RPBE predicts that Ag at the Σ3 (111)[1-10] symmetric tilt grain boundary in bcc Mo (one solute atom per 0.69 nm²) (remark: the same calculation in r2SCAN missed its lab check) has a segregation energy at the most stable site, relative to a substitutional site in bulk Mo (negative = favorable segregation) of -1.21 eV.